Computed values

Crystal & System & Functional & Remark & Shortest distance from the molecule's H to an inhibitor's O [Å] & Height of the precursor's Hf above the undisturbed layer's top heavy atom [Å] & Net Bader charge of the adsorbed molecule [e] \\
\hline
amorphous SiO$_{2}$ surface bearing 4.1 OH groups per nm² & tetrakis(tert-butoxo)hafnium adsorbed on a full inhibitor layer of butylphosphonic acid (bound by BuPO3H2 + OH* → PC4H10O3* + H2O; 3.4 per nm²), in-plane cell area 1.45 nm² & r²SCAN+rVV10 & crowded by its periodic images; one patch of a glass that a learned potential made; the slab has a lower form & 2.44 & 1.4 & 0.03 \\